Calculated properties

Compound  Space group  Theory  Magnetic moment [μB/atom]
monoclinic Sb4(AsO4)(PO4)3  #8  vdW-DF-cx  0.00